Computed values

first intermediate formed when aqueous HF cleaves the Si-N bond of the silicon nitride model cluster Si(NH2)3-NHSiF3, 3 further explicit waters, etchant at 1 mol/L, associative path; at this point: adduct / B3LYP-D4/C-PCM / d(Si–N) for the bond to the leaving group 1.764 Å / new Si–F bond length 1.734 Å / entering group–reaction centre–leaving group bond angle 88 °
fourth intermediate in the aqueous cleavage of the Si-N bond of Si(NH2)2F-NH2 (a cluster model of silicon nitride) by water (helped by H3PO4), 3 further explicit waters, etchant at 1 mol/L, associative path; at this point: adduct / B3LYP-D4/C-PCM / d(Si–N) for the bond to the leaving group 1.819 Å / new Si–O bond length 1.620 Å / entering group–reaction centre–leaving group bond angle 119 °
first-formed intermediate of the aqueous etch step in which H2O, with the help of H3PO4, breaks the Si-N bond of Si(NHSiH3)F2-NHSiH3 (a cluster representing silicon nitride), 3 further explicit waters, etchant at 1 mol/L, associative path; at this point: adduct / B3LYP-D4/C-PCM / d(Si–N) for the bond to the leaving group 1.741 Å / new Si–O bond length 1.828 Å / entering group–reaction centre–leaving group bond angle 90 °
the second intermediate in the aqueous cleavage of the Si-N bond of Si(CH2SiH3)(OH)2-NHSiH3 (a cluster model of SiCN) by F⁻, 3 further explicit waters, etchant at 1 mol/L, associative path; at this point: adduct / B3LYP-D4/C-PCM / d(Si–N) for the bond to the leaving group 2.071 Å / new Si–F bond length 1.724 Å / entering group–reaction centre–leaving group bond angle 174 °
gaseous Si(NMe2)⁺, singlet, cation of: (dimethylamido)silicon / ωB97X-D3(BJ) / Si–N distance 1.640 Å
third intermediate in the aqueous cleavage of the Si-N bond of Si(NH2)3-N(SiH3)2 (a cluster model of silicon nitride) by NH2OH (by its O), 3 further explicit waters, etchant at 1 mol/L, associative path; at this point: adduct / B3LYP-D4/C-PCM / d(Si–N) for the bond to the leaving group 1.849 Å
second intermediate in the aqueous cleavage of the Si-N bond of Si(NH2)2-NH in the ring Si(NH2)2NH(SiH2NH)2 (a cluster model of silicon nitride) by H3PO4, 3 further explicit waters, etchant at 1 mol/L, associative path; at this point: adduct / B3LYP-D4/C-PCM / d(Si–N) for the bond to the leaving group 1.991 Å / new Si–O bond length 1.672 Å / entering group–reaction centre–leaving group bond angle 86 °
transition state in the aqueous cleavage of the Si-N bond of Si(CH3)2(NH2)-NHSiH3 (a cluster model of SiCN) by water, 3 further explicit waters, in pure water, direct path with no adduct; at this point: Si-O forms, Si-N breaks and H transfer / B3LYP-D4/C-PCM / d(Si–N) for the bond to the leaving group 1.909 Å / absolute value of the imaginary frequency 90 cm-1 / length of the forming Si–O bond 2.592 Å / angle between the forming bond and the leaving-group bond 170 °
the second transition state in the aqueous cleavage of the Si-N bond of Si(NH2)2F-NHSiH3 (a cluster model of silicon nitride) by HF2⁻, 3 further explicit waters, etchant at 1 mol/L, associative path; at this point: Si-F forms / B3LYP-D4/C-PCM / d(Si–N) for the bond to the leaving group 1.754 Å / absolute value of the imaginary frequency 103 cm-1 / length of the forming Si–F bond 2.369 Å / angle between the forming bond and the leaving-group bond 173 °
third transition state in the aqueous cleavage of the Si-N bond of Si(NH2)(OH)2-NH2 (a cluster model of silicon nitride) by acid hydrolysis with H3O⁺, 3 further explicit waters, etchant at 1 mol/L, associative path; at this point: 2 H transfers / B3LYP-D4/C-PCM / d(Si–N) for the bond to the leaving group 2.001 Å / absolute value of the imaginary frequency 454 cm-1
second intermediate in the aqueous cleavage of the Si-N bond of Si(NHSiH3)2(OH)-NHSiH3 (a cluster model of silicon nitride) by water (helped by ethylenediamine), 3 further explicit waters, etchant at 1 mol/L, associative path; at this point: adduct / B3LYP-D4/C-PCM / d(Si–N) for the bond to the leaving group 1.781 Å
the second intermediate in the aqueous cleavage of the Si-N bond of Si(NH2)3-NH2 (a cluster model of silicon nitride) by water (helped by H2SO4), 3 further explicit waters, etchant at 1 mol/L, its parts already together, associative path; at this point: adduct / B3LYP-D4/C-PCM / d(Si–N) for the bond to the leaving group 1.957 Å / new Si–O bond length 1.659 Å / entering group–reaction centre–leaving group bond angle 88 °
second transition state in the aqueous cleavage of the Si-N bond of Si(NHSiH3)2(NH2)-NH2 (a cluster model of silicon nitride) by water (helped by H2PO4⁻), 3 further explicit waters, etchant at 1 mol/L, associative path; at this point: H transfer / B3LYP-D4/C-PCM / d(Si–N) for the bond to the leaving group 2.079 Å / absolute value of the imaginary frequency 250 cm-1
first transition structure in the reaction where HF cleaves the Si–N bond of Si(OH)3–NHSi(OH)3 (a molecular model of silicon nitride) in water, 3 further explicit waters, etchant at 1 mol/L, associative path; at this point: Si-F forms / B3LYP-D4/C-PCM / d(Si–N) for the bond to the leaving group 1.833 Å / absolute value of the imaginary frequency 182 cm-1 / length of the forming Si–F bond 2.309 Å / angle between the forming bond and the leaving-group bond 78 °
TS3 for Si–N cleavage in SiF3-NHSiH3 (Si3N4 cluster model) by NH3 in water, 3 further explicit waters, etchant at 1 mol/L, associative path; at this point: Si-N forms / B3LYP-D4/C-PCM / d(Si–N) for the bond to the leaving group 1.884 Å / absolute value of the imaginary frequency 128 cm-1 / length of the forming Si–N bond 2.940 Å / angle between the forming bond and the leaving-group bond 71 °
the first transition state in the aqueous cleavage of the Si-N bond of SiF-NH at a corner of the cage Si4(NH)6, whose other corners bear H (a cluster model of silicon nitride) by HF with H3O⁺, 3 further explicit waters, etchant at 1 mol/L, its parts already together, associative path; at this point: Si-F forms and 2 H transfers / B3LYP-D4/C-PCM / d(Si–N) for the bond to the leaving group 1.855 Å / absolute value of the imaginary frequency 162 cm-1 / length of the forming Si–F bond 2.370 Å / angle between the forming bond and the leaving-group bond 174 °